First-principles data

At the HSE06 on r²SCAN geometries level, an O atom (bonded to 1 Ga and 2 Zn; 2.86 Å from the defect) at an O vacancy holding two H (charge +2; as one H on metal and a hydroxyl; the missing O was bonded to 3 In and 1 Zn; nearest metals Zn at 1.7 Å, In at 2.2 Å, In at 2.3 Å, In at 2.5 Å and Zn at 3.0 Å) in InGaZnO₄ in the amorphous phase (remark: such values missed their lab check; a learned potential made the glass) shows a C_Q(¹⁷O) of 3.58 MHz.